Cd5SSeTe3 [R3m], +4.5% biaxial strain in the (0001) plane; DFT-r2SCAN; energy relative to the unstrained structure 27.98 meV/atom; average of the two in-plane principal stresses (tension taken as positive) 3.120 GPa